DFT results

Compound; Space group; System; Functional; Distance between the boron and nitrogen atoms in the most energetically favorable arrangement found [Å]
Ru (ruthenium); P6₃/mmc; interstitial B paired with interstitial N, periodic simulation cell of 96 sites; r2SCAN; 4.30